DFT results

[r2SCAN+rVV10 with HSE06 band edges] TiS₂–single-layer PdSe₂ interface (remark: this method failed a lab check: a barrier's change between two contacts, against spectra): electron injection barrier = 1.76 eV, hole injection barrier = 0.484 eV
[HSE06+SOC] Al0.5Ga0.5Sb/In0.3125Al0.6875As0.8125Sb0.1875 on In0.9375Al0.0625As(001): conduction band step from Al₀.₅Ga₀.₅Sb to In₀.₃₁₂₅Al₀.₆₈₇₅As₀.₈₁₂₅Sb₀.₁₈₇₅ = -0.436 eV, valence band step from In₀.₃₁₂₅Al₀.₆₈₇₅As₀.₈₁₂₅Sb₀.₁₈₇₅ to Al₀.₅Ga₀.₅Sb = 0.467 eV, calculated bandgap of Al₀.₅Ga₀.₅Sb = 1.17 eV, calculated bandgap of In₀.₃₁₂₅Al₀.₆₈₇₅As₀.₈₁₂₅Sb₀.₁₈₇₅ = 1.20 eV
[r2SCAN+rVV10] Hf₅Al₃N(10-10) [P6₃/mcm] deposited on NaMgF₃(010) [Pnma] (remark: this method failed a lab check: work of separation): ideal work of separation (W_sep) = 0.735 J/m^2
[r2SCAN+rVV10] LaCd(100) [Pm-3m] deposited on Ta₂Si(101) [I4/mcm]: ideal work of separation (W_sep) = 2.79 J/m^2, minimum atom–atom distance between film and substrate = 2.79 Å, work function difference (LaCd minus Ta₂Si) = -1.17 eV
[HSE06+SOC] In₀.₂₅Ga₀.₇₅As₀.₆₂₅Sb₀.₃₇₅/GaSb heterojunction on InAs(001): conduction band step from In₀.₂₅Ga₀.₇₅As₀.₆₂₅Sb₀.₃₇₅ to GaSb = 0.588 eV, valence band step from GaSb to In₀.₂₅Ga₀.₇₅As₀.₆₂₅Sb₀.₃₇₅ = -0.170 eV, calculated bandgap of In₀.₂₅Ga₀.₇₅As₀.₆₂₅Sb₀.₃₇₅ = 0.192 eV, calculated bandgap of GaSb = 0.610 eV
[r2SCAN+rVV10] Cu₂CdGeSe₄(001) [I-42m] deposited on InGaAs₂(001) [P-4m2] [zincblende (100)]: ideal work of separation (W_sep) = 1.20 J/m^2, minimum atom–atom distance between film and substrate = 2.34 Å, dipole potential step across the interface = -0.181 eV
[HSE06+SOC] Zn₀.₇₅Cd₀.₁₈₇₅Mg₀.₀₆₂₅S₀.₁₂₅Se₀.₈₇₅/MgS heterojunction on GaAs(001): conduction band step from Zn₀.₇₅Cd₀.₁₈₇₅Mg₀.₀₆₂₅S₀.₁₂₅Se₀.₈₇₅ to MgS = 0.773 eV, valence band step from MgS to Zn₀.₇₅Cd₀.₁₈₇₅Mg₀.₀₆₂₅S₀.₁₂₅Se₀.₈₇₅ = 1.57 eV, calculated bandgap of Zn₀.₇₅Cd₀.₁₈₇₅Mg₀.₀₆₂₅S₀.₁₂₅Se₀.₈₇₅ = 2.19 eV, calculated bandgap of MgS = 4.53 eV
[r2SCAN+rVV10] ScAl₃(111) [Pm-3m] deposited on SrMg₂As₂(0001) [P-3m1]: minimum atom–atom distance between film and substrate = 2.72 Å, dipole potential step across the interface = 1.16 eV
[r2SCAN+rVV10] Ru₇B₃(0001) [P6₃mc] deposited on Ir₄Si₅(100) [P2₁/m]: ideal work of separation (W_sep) = 4.23 J/m^2, minimum atom–atom distance between film and substrate = 2.30 Å, work function difference (Ru₇B₃ minus Ir₄Si₅) = 0.0464 eV
[r2SCAN] film of Mo₃Pt on HfO₂ (remark: a learned potential made the glass; this method failed a lab check: effective work function on HfO₂): EWF = 4.06 eV
[r2SCAN+rVV10] Fm-3m Mg2Si(110) on Pnnm CaCl2(110): ideal work of separation (W_sep) = 0.523 J/m^2, minimum atom–atom distance between film and substrate = 2.46 Å, dipole potential step across the interface = -0.291 eV
[r2SCAN+rVV10] In(101) [I4/mmm] deposited on TiAl(101) [P4/mmm], lattice match 2: ideal work of separation (W_sep) = 2.10 J/m^2, minimum atom–atom distance between film and substrate = 2.72 Å, work function difference (In minus TiAl) = -0.421 eV
[r2SCAN+rVV10] ZrW₂(110) [Fd-3m] deposited on TiSi₂(021) [Cmcm]: ideal work of separation (W_sep) = 4.75 J/m^2, minimum atom–atom distance between film and substrate = 2.43 Å, work function difference (ZrW₂ minus TiSi₂) = -1.17 eV
[r2SCAN+rVV10] bilayer with MgAl₂S₄ on top of MoTeS: interlayer binding energy per unit area = 14.9 meV Å⁻², interlayer separation = 3.41 Å, interlayer dipole step = -0.137 eV
[r2SCAN+rVV10 with HSE06 band edges] PbTi₃O₇(101) [P2₁/m] on a RbDyS₂(11-20) [R-3m] substrate (remark: 4f levels left out): valence band step from RbDyS₂ to PbTi₃O₇ = -1.23 eV, conduction band step from RbDyS₂ to PbTi₃O₇ = -1.08 eV
[a dielectric-dependent hybrid+SOC] β-(In0.125Ga0.875)2O3/β-Al0.5In0.25Ga1.25O3 heterojunction on β-(In0.125Ga0.875)2O3(010) (remark: this method failed a lab check: barrier for holes): valence band step from β-Al0.5In0.25Ga1.25O3 to β-(In0.125Ga0.875)2O3 = -0.107 eV
[r2SCAN+rVV10] Th(100) [Fm-3m] deposited on NiSi(001) [Pnma]: ideal work of separation (W_sep) = 3.81 J/m^2, minimum atom–atom distance between film and substrate = 2.82 Å, work function difference (Th minus NiSi) = -1.09 eV
[r2SCAN+rVV10] TcP₃(100) [Pnma] deposited on AlGaN₂(010) [Pmc2₁] [wurtzite (10-10)]: ideal work of separation (W_sep) = 2.04 J/m^2, minimum atom–atom distance between film and substrate = 1.75 Å, dipole potential step across the interface = 1.08 eV
[r2SCAN] film of Sb₃Si on ZrO₂ (remark: a learned potential made the glass): work function of the separated electrode = 4.45 eV, unrelaxed work of separation = 0.441 J/m^2
[r2SCAN+rVV10] Mg(0001)–Si-ended Ti₃SiC₂(0001) interface: separation work = 1.95 J/m^2, adhesion energy Wad (capped at twice the metal's surface energy) = 1.33 J/m^2, θc = 0 °, interface spacing = 2.19 Å
[r2SCAN+rVV10 with HSE06 band edges] BaF₂(111) [Fm-3m] on a SrV₂O₆(100) [Pnma] substrate: valence band step from SrV₂O₆ to BaF₂ = 0.798 eV, conduction band step from SrV₂O₆ to BaF₂ = 5.43 eV
[a dielectric-dependent hybrid+SOC] β-Al₀.₂₅In₀.₂₅Ga₁.₅O₃/β-Al₀.₅In₀.₅GaO₃ heterojunction on β-In₀.₂₅Ga₁.₇₅O₃(010): conduction band step from β-Al₀.₂₅In₀.₂₅Ga₁.₅O₃ to β-Al₀.₅In₀.₅GaO₃ = -0.0468 eV, calculated bandgap of β-Al₀.₂₅In₀.₂₅Ga₁.₅O₃ = 4.90 eV, calculated bandgap of β-Al₀.₅In₀.₅GaO₃ = 4.69 eV
[r2SCAN+rVV10] RhTe₂ (2L): normal stiffness per unit area = 124 GPa/nm, shear-mode force constant per unit area = 40.6 GPa/nm, vertical separation Δz from the lower layer's top atom to the upper layer's bottom atom = 2.70 Å
[r2SCAN+rVV10] Cr(110)–ZnTiO₃(0001) interface (remark: this method failed a lab check: a work of adhesion's change between two substrates): separation work = 1.47 J/m^2, adhesion energy Wad (capped at twice the metal's surface energy) = 1.47 J/m^2, θc = 122 °